Within PBE, intermetallic CoCuAl (Imma, No. 74) (at 12 GPa) is found to have a magnetization M of 0.27 Bohr magnetons per atom.

Within SevenNet-0 (machine-learned potential), the tin molybdenum sulfide SnMoS4 (P2/m, No. 10) (remark: doubtful: it includes the strain energy of another functional's geometry) is found to have a formation energy of -0.46 eV per atom.